When CoRe$_6$Mo (P$\bar{6}$m2) (+3% biaxial strain in the (11-20) plane) is calculated with MACE-MPA-0 (machine-learned potential), the elastic strain energy is 37.30 meV per atom and the avg. in-plane stress (+ = tension) is 12.87 GPa.